DFT results

MACE-MPA-0 (machine-learned potential) gives MgAg2SiS4 (P1) a G_VRH of 15.67 GPa, a Young's modulus (Voigt–Reuss–Hill average) of 42.94 GPa, a highest Γ-point phonon frequency of the simulation cell of 508.2 cm⁻¹ and an energy relative to the ordered I-4 structure of 24.16 meV atom⁻¹.

rev-vdW-DF2 gives monoclinic ordered W₀.₇₅Mo₀.₂₅Se₁.₅Te₀.₅ (Pm, #6) an average volume per atom of 21.9 Å^3/atom.

DFT-PBEsol predicts that cubic BiI₆K₂Rb (Fm-3m, #225) has a formation energy of -1.14 eV atom⁻¹.

DFT-PBE gives Be3Sn (P-6m2) a computed VBM–CBM gap of 0.00 eV.

r²SCAN+rVV10 predicts that rhombohedral C₂GePb (R3m, #160) has an average volume per atom of 15.3 Å^3/atom.

DFT (LDA) gives tetragonal O₆PbRu₂Sr (P4mm, #99) (remark: doubtful: it includes the strain energy of another functional's geometry) a formation energy of -1.71 eV atom⁻¹.

PET-MAD-S 1.6 (machine-learned potential) predicts that tetragonal HfO₆SnSr₂ (P4/mmm, #123) (at a pressure of 4 GPa) has an average volume per atom of 13.4 Å^3/atom.

DFT-PBE predicts that trigonal BrPTi (P3m1, #156) (biaxially strained by -1% in the (0001) plane) has a computed E_g^dir of 1.173 eV.

DFT-PBE gives TiCuAl (I4mm) a N(E) within ~0.2 eV of E_F of 0.701 states/eV per atom and an average band velocity magnitude at E_F of 3.057 10⁵ m/s.

DFT-PBEsol gives orthorhombic BaBr₃Cs (Pnma, #62) an incompressibility of 15 GPa.

DFT-PBE predicts that cubic AlO₆SbSr₂ (Fm-3m, #225) (under uniaxial strain of +1.5% in the [110] direction) has an elastic strain energy of 2.031 meV atom⁻¹ and a tension-positive uniaxial stress of 3.776 GPa.

DFT-PBE predicts that rhombohedral PbSe₂Sn (R-3m, #166) has an average volume per atom of 28.9 Å^3/atom.

DFT-HSE06 predicts that an isolated sheet of BrGe₂P (biaxial in-plane strain ε = -1.2%) has a computed E_g^dir of 1.884 eV.

DFT-PBE predicts that monoclinic ordered CuIn₀.₅Al₀.₅O₂ (C2/m, #12) has an electron effective mass m* of 0.53 m_0.

DFT-PBEsol gives cubic Ba₂O₆SeSr (Fm-3m, #225) (remark: without LO-TO splitting) a highest-frequency Γ mode without LO–TO splitting of 721 cm⁻¹.

DFT-HSE06 predicts that monoclinic ordered GeS₀.₅Te₀.₅ (Cm, #8) (under uniaxial strain of +1.2% in the [100] direction) has a computed VBM–CBM gap of 0.82 eV.